triclinic AuSc15O40Se8 (P1) was studied in HSE06 hybrid DFT, where its computed band gap in the presence of spin-orbit coupling equals 3.79 eV. monoclinic TaIrTi6Sr16O32 (P2/m) was studied in r2SCANh, where its computed band gap in the presence of spin-orbit coupling equals 1.93 eV, its density ρ equals 5.59 g cm⁻³ and its energy above the convex hull of competing phases equals -5 meV atom⁻¹. Within HSE06 hybrid DFT, monoclinic Ta4Tl2O11 (C2/c) is found to have a computed band gap in the presence of spin-orbit coupling of 3.10 eV and an energy above the convex hull of competing phases of 26 meV atom⁻¹. Within HSE06+D3, Cd7PdCl12F6 (P312) is found to have a computed band gap in the presence of spin-orbit coupling of 2.95 eV, a density ρ of 4.42 g cm⁻³ and an energy above the convex hull of competing phases of 9 meV atom⁻¹. Within HSE06 hybrid DFT, tetragonal RuZn8Mg31O40 (P4/m) is found to have a computed band gap in the presence of spin-orbit coupling of 2.15 eV. NaTl5Sr9O12 (P31m) was studied in HSE06 hybrid DFT, where its computed band gap in the presence of spin-orbit coupling equals 2.42 eV. Within HSEsol, triclinic Sn7Cs24As2Te23 (P1) is found to have a computed band gap in the presence of spin-orbit coupling of 1.02 eV, a density ρ of 4.62 g cm⁻³ and an energy above the convex hull of competing phases of 33 meV atom⁻¹. triclinic Mn13Ge2I24 (P1) was studied in r2SCAN+U+rVV10, where its computed band gap in the presence of spin-orbit coupling equals 1.80 eV. Within HSEsol, monoclinic In23AgSb8S48 (Pm) is found to have a computed band gap in the presence of spin-orbit coupling of 1.85 eV, a density ρ of 4.68 g cm⁻³ and an energy above the convex hull of competing phases of 61 meV atom⁻¹. GaTi4Ge2SbO16 (Pmma) was studied in HSE06 hybrid DFT, where its computed band gap in the presence of spin-orbit coupling equals 1.41 eV. monoclinic Pb8TlLi6Cl24 (C2) was studied in HSEsol, where its computed band gap in the presence of spin-orbit coupling equals 2.65 eV, its density ρ equals 4.29 g cm⁻³ and its energy above the convex hull of competing phases equals 63 meV atom⁻¹. tetragonal Ti3HfPb4O12 (I4mm) was studied in HSE06 hybrid DFT, where its computed band gap in the presence of spin-orbit coupling equals 3.25 eV. Within HSE06 hybrid DFT, (H3O)8NiSn3Cl24·32H2O (P-1) is found to have a computed band gap in the presence of spin-orbit coupling of 2.33 eV. Mg8SbTe6I (Pmn21) was studied in HSE06 hybrid DFT, where its computed band gap in the presence of spin-orbit coupling equals 2.68 eV. cubic Al32SbN31 (P-43m) was studied in HSE06 hybrid DFT, where its computed band gap in the presence of spin-orbit coupling equals 2.09 eV. Within r2SCANh, triclinic Zn8RhGe6TaO24 (P-1) is found to have a computed band gap in the presence of spin-orbit coupling of 2.57 eV, a density ρ of 7.12 g cm⁻³ and an energy above the convex hull of competing phases of 113 meV atom⁻¹. triclinic NbTa12Y3O36 (P1) was studied in r2SCANh, where its computed band gap in the presence of spin-orbit coupling equals 1.72 eV, its density ρ equals 8.08 g cm⁻³ and its energy above the convex hull of competing phases equals 30 meV atom⁻¹. orthorhombic Cs8N21OH (Pmm2) was studied in HSE06 hybrid DFT, where its computed band gap in the presence of spin-orbit coupling equals 4.85 eV. triclinic AlScBi2Sr4O12 (P-1) was studied in HSE06 hybrid DFT, where its computed band gap in the presence of spin-orbit coupling equals 3.13 eV. trigonal Ga23Ge2As12P11 (P3m1) was studied in HSE06 hybrid DFT, where its computed band gap in the presence of spin-orbit coupling equals 0.38 eV, its density ρ equals 4.74 g cm⁻³ and its energy above the convex hull of competing phases equals 39 meV atom⁻¹. Within r2SCANh, rhombohedral InZn13AsS13 (R3) is found to have a computed band gap in the presence of spin-orbit coupling of 2.52 eV, a density ρ of 4.27 g cm⁻³ and an energy above the convex hull of competing phases of 48 meV atom⁻¹. Within HSE06 hybrid DFT, monoclinic Al7Zn7CuGeP8S8 (Cm) is found to have a computed band gap in the presence of spin-orbit coupling of 1.71 eV, a density ρ of 3.33 g cm⁻³ and an energy above the convex hull of competing phases of 15 meV atom⁻¹. rhombohedral Be7Zn7CuTlS16 (R3m) was studied in r2SCAN meta-GGA, where its computed band gap in the presence of spin-orbit coupling equals 0.16 eV. Within r2SCANh, triclinic In7PdY8O24 (P-1) is found to have a computed band gap in the presence of spin-orbit coupling of 2.20 eV, a density ρ of 6.53 g cm⁻³ and an energy above the convex hull of competing phases of 56 meV atom⁻¹.